First-principles data

film of cubic AlSb(100) on tetragonal Sr2TiO4(001) / r2SCAN+rVV10 / work of separation W_sep: 1.20 J/m2 / closest atomic contact across the interface: 1.76 angstrom / dipole-induced potential shift at the interface: 3.39 eV
film of tetragonal BaTe2(100) on hexagonal WSe2(0001) / r2SCAN+rVV10 / work of separation W_sep: 0.285 J/m2 / closest atomic contact across the interface: 3.27 angstrom / dipole-induced potential shift at the interface: 0.192 eV
film of orthorhombic Si2N2O(110) on rhombohedral RhF3(01-12) / r2SCAN+rVV10 / work of separation W_sep: 2.10 J/m2 / closest atomic contact across the interface: 1.75 angstrom / dipole-induced potential shift at the interface: -1.30 eV
film of tetragonal CoPt(001) on cubic TiC(100) / r2SCAN+rVV10 / work of separation W_sep: 3.53 J/m2 / closest atomic contact across the interface: 2.00 angstrom / ΔΦ (CoPt relative to TiC): -0.198 eV
film of cubic PbSe(100) on cubic KMgH3(110) / r2SCAN+rVV10 / work of separation W_sep: 0.578 J/m2 / closest atomic contact across the interface: 2.06 angstrom / dipole-induced potential shift at the interface: -0.00375 eV
film of cubic Cu(100) on cubic LaRh2(100) / r2SCAN+rVV10 / work of separation W_sep: 2.79 J/m2 / closest atomic contact across the interface: 2.43 angstrom / ΔΦ (Cu relative to LaRh2): 0.605 eV
film of hexagonal PtSn(10-11) on tetragonal SrGa4(112) / r2SCAN+rVV10 / work of separation W_sep: 2.17 J/m2 / closest atomic contact across the interface: 2.39 angstrom / ΔΦ (PtSn relative to SrGa4): 0.969 eV
film of cubic Al(100) on tetragonal HfO2(100), coincidence cell 4 / r2SCAN+rVV10 (remark: this method failed a lab check: work of separation) / work of separation W_sep: 1.13 J/m2
film of hexagonal BeO(0001)A on rhombohedral Al2O3(01-12) / r2SCAN+rVV10 / work of separation W_sep: 1.83 J/m2 / closest atomic contact across the interface: 1.68 angstrom / dipole-induced potential shift at the interface: -1.12 eV
film of hexagonal NbGe2(0001) on hexagonal La(0001) / r2SCAN+rVV10 / work of separation W_sep: 2.70 J/m2 / closest atomic contact across the interface: 2.76 angstrom / ΔΦ (NbGe2 relative to La): 0.954 eV
film of tetragonal Ga2AsP(100) [zincblende (110)] on cubic InSb(110) / r2SCAN+rVV10 / work of separation W_sep: 0.711 J/m2 / closest atomic contact across the interface: 2.57 angstrom / dipole-induced potential shift at the interface: 0.354 eV
P-1 In4Sn3O12(001) on Fm-3m Na2Se(111) / r2SCAN+rVV10 / work of separation W_sep: 1.04 J/m2 / closest atomic contact across the interface: 2.17 angstrom / dipole-induced potential shift at the interface: 2.34 eV